crystal; symmetry; system; functional; remark; result
SiO2/GaN structure with polar interfaces; -; "added Si atom (bonded to 3 N at 1.85 to 1.93 Å; 0.6 Å into the GaN from the interface at the Ga face (0001) of GaN) at a Ga dangling bond (backed by three N) with Si in place of the Ga (charge 0; 0.6 Å into the GaN from the interface at the Ga face (0001) of GaN) in a stack"; PBEsol ΔSCF on HSE06 geometries; "atoms' shifts narrowly missed their lab check; one small model of the interface; the frozen core made Si's shifts 12% too large in test molecules; includes this model's interface dipole"; "Si 2p BE shift (reference: mean peak position inside the amorphous SiO2, defect absent) -2.43 eV; initial-state term of the Si 2p XPS chemical shift, measured from the mean peak position within the amorphous SiO2 layer of the model without the defect -0.83 eV; ΔBE(Si 2p), final-state component, w.r.t. avg. BE inside defect-free a-SiO2 -1.60 eV"
the sublimation 1/2 Ga2(C5H4N)2(Me)4(s) → GaC7H10N(g) (C5H4N has SMILES [c-]1ccccn1); -; molecular crystal, space group C2/c, 4 formula units per primitive cell, an ordered model of a disordered crystal; rev-vdW-DF2; this method missed its lab check on differences between like compounds; zero-point energy difference (gas − solid) -7.6 kJ/mol
4H-SiC; -; aluminum on the silicon site adjacent to boron on the silicon site (Al_Si–B_Si), 4H polytype, charge -1, spin 1/2, on the hexagonal site of Si and the quasi-cubic site of Si, about Cs symmetry, nucleus: B with 3 C at 1.60 to 1.66 Å, part of the defect, 2.5 Å from the atom with the most spin; r2SCAN on HSE06 geometries; in a test radical the isotropic part was over 25% off the all-electron value; "¹¹B Fermi contact term A_iso -4.40 MHz; axial part b of the boron-11 hyperfine tensor (where A∥ = a + 2b) 0.55 MHz"
amorphous Ga-Zn-O with Ga:Zn = 1:1; -; "Zn atom (bonded to 4 O; 3.98 Å from the defect) at an O vacancy (charge +2; the missing O was bonded to 4 Zn; nearest metals Zn at 1.8 Å, Zn at 2.1 Å, Zn at 2.4 Å, Zn at 2.5 Å and Ga at 3.0 Å)"; HSE06 on r2SCAN geometries; "such values missed their lab check; a learned potential made the glass"; ⁶⁷Zn NQCC (C_Q) 21.0 MHz
Si-I; -; substitutional gold adjacent to substitutional germanium (Au_Si–Ge_Si), charge 0, spin 3/2, about C3v symmetry, nucleus: Si with 4 Si at 2.35 to 2.36 Å, 6.02 Å from the atom with the most spin, mean of 3 alike; r2SCAN on HSE06 geometries; the ground state is unsure; integrated spin magnetization in the atom's Voronoi volume 0.034 electrons
Cl at the hcp Ru Σ7(0001) twist boundary; -; substituting for Ru, 2.26 solute atoms per nm²; r2SCAN + Landauer transport; "this method missed its lab check on pure metals' clean boundaries; the solute changed the boundary's structure; may not be converged"; "additional specific resistance due to the solute 0.031 fΩ m²; RA 0.658 fΩ m²; average electron reflection coefficient 52.6 %; area-normalized Landauer conductance 0.7992 ×10¹⁵ S/m²"
the reaction Ti(CH3)Cl3* → Ti(CH3)Cl2* + Cl* on Al-terminated γ-TiAl(110) precovered with 8.8 H per nm²; -; 1.37 nm² cell; rev-vdW-DF2; -; "r(Ti···Cl) of the scissile bond in the transition structure 3.36 Å; magnitude of the imaginary frequency at the transition state in the rigid-slab approximation 62 1/cm; net charge on the adsorbate at the saddle point (Bader partitioning) -1.83 e; zero-point vibrational energy correction to the forward reaction barrier -0.02 eV"
PH3 on the Al/Ru-terminated (110) surface of RuAl; -; -; detailed balance with unit sticking on optB88-vdW//rev-vdW-DF2; "the same calculation in rev-vdW-DF2 missed its lab check on binding energies; some starts fell apart, so it may be short-lived"; "log10(k_des/s⁻¹) at 200 °C -1.5; log10(k_des/s⁻¹) at 300 °C 1.4; log10(k_des/s⁻¹) at 400 °C 3.4"
α-cristobalite SiO2(101) slab bearing 4.9 single silanols (≡Si-OH) per square nanometer of surface; -; band of the symmetric Ga-C stretch of CH3 bonded to Ga (one mode per cell) at the reacting site after the step Hf-O-H* + GaMe3 → Hf-O-GaMe2* + CH4 (earlier: HfCl4 binds at O-H and loses Cl as HCl, then H2O replaces the grafted group's Cl with OH, releasing HCl (three times)), 1.6 nm² cell; rev-vdW-DF2; "not checked against measurements; the product may have lower forms"; integrated IR absorption intensity per cell, polarised along the surface normal 0.5 km/mol
Ir; Fm-3m, cubic; cleavage fracture on a (111) plane decorated with Be_Ir substitutional defects, 3.91 Be per nm² or 1 per 4 primitive cells of the plane, neutral cell, cut between atomic planes 2.22 Å apart; RPBE on rescaled r2SCAN geometries; not checked against measurements; ideal work of separation to form two relaxed surfaces 4.29 J m-2
amorphous indium gallium zinc oxide with an atomic ratio of In:Ga:Zn = 2:1:3; -; "O atom (bonded to 1 In, 1 Ga and 2 Zn; 3.49 Å from the defect) at interstitial H (charge -1; as H on metal; nearest metals Zn at 1.6 Å, Zn at 1.7 Å, Zn at 2.8 Å, Zn at 2.8 Å and Ga at 3.0 Å)"; HSE06 on r2SCAN geometries; "such values missed their lab check; a learned potential made the glass; usually not the lowest form at this charge"; ¹⁷O QCC (C_Q) 3.50 MHz
amorphous indium gallium zinc oxide with an atomic ratio of In:Ga:Zn = 2:3:1; -; "H atom (neighbours Ga at 1.62 Å (which has 3 O), Ga at 2.16 Å (5 O); nearest O at 2.55 and 2.60 Å) at an O vacancy holding one H (charge +1; as H on metal; the missing O was bonded to 2 In and 2 Ga; nearest metals Ga at 1.9 Å, Ga at 2.2 Å, In at 2.4 Å, In at 2.4 Å and Zn at 3.5 Å)"; LAK on r2SCAN geometries; "such values missed their lab check, which had only other elements; a learned potential made the glass"; "²H quadrupole coupling constant C_Q 0.072 MHz; electric field gradient asymmetry parameter 0.03"